First-principles data

| Formula | Symmetry | System | Theory | Remark | Result |
|---|---|---|---|---|---|
| Ni2CuAl4 | C2/m, monoclinic | Fe_Ni defect (site 2 of 2), dopant: Fe, 25% | r²SCAN | doubtful | average DOS within approximately ±0.4 eV of the Fermi level 0.309 states/eV per atom |
| Co2Rh4Ni5 | P-1, triclinic | - | PBEsol | - | average DOS within approximately ±0.4 eV of the Fermi level 1.470 states/eV per atom; spin polarisation near the Fermi level -20.58 %; highest spin moment of any atom 1.775 Bohr magnetons; excess enthalpy over a mechanical mixture of P-1 Rh6Ni5 and P-1 Co6Ni5 18.69 meV/atom |
| delta3-MoN | - | K_Mo defect (site 2 of 2), 1 out of 16 | PBEsol | doubtful: the cells may differ in a second way, such as a distortion that only some of them made, so their differences needn't come from the stated change | average DOS within approximately ±0.4 eV of the Fermi level 0.431 states/eV per atom |
| Y4Rh3Bi8 | P-4m2, tetragonal | - | MGGAC | - | average DOS within approximately ±0.4 eV of the Fermi level 0.598 states/eV per atom |
| MoIr3 | P63/mmc | La substituting for Mo, 1 in 6 | vdW-DF-C09 | - | average DOS within approximately ±0.4 eV of the Fermi level 0.598 states/eV per atom |
| NiOsAl4B4 | P4/m, tetragonal | - | HSE12+SOC | - | average DOS within approximately ±0.4 eV of the Fermi level 0.139 states/eV per atom |
| MoAl4 | Cm, monoclinic | Ge_Al defect (site 1 of 7), 1 out of 24 | WC | - | average DOS within approximately ±0.4 eV of the Fermi level 0.309 states/eV per atom |
| MoRuRhCo | Pm | neutral Co-on-Mo antisite (site 1 of 2), 32-atom cell | vdW-DF2 | - | average DOS within approximately ±0.4 eV of the Fermi level 0.945 states/eV per atom; spin polarisation near the Fermi level -0.08 %; total magnetization of the cell 5.626 Bohr magnetons; highest spin moment of any atom 1.502 Bohr magnetons |